Simulation summary

We ran CHGNet 0.3.0 (machine-learned potential) on FeSr3TeO7 [I4mm] and found that its C44 is 32.81 GPa, its isotropic Poisson ratio (VRH) is 0.299, its longitudinal sound velocity v_l (polycrystalline) is 5.245 km s⁻¹, its polycrystalline transverse sound velocity is 2.806 km s⁻¹ and its Debye temperature (elastic) is 381.6 K.
When Zr2PbBaO6 [P4/mmm] is calculated with SevenNet-l3i5 (machine-learned potential), the C44 is 61.35 GPa, the isotropic Poisson ratio (VRH) is 0.281, the longitudinal sound velocity v_l (polycrystalline) is 6.073 km s⁻¹, the polycrystalline transverse sound velocity is 3.353 km s⁻¹ and the Debye temperature (elastic) is 449.2 K.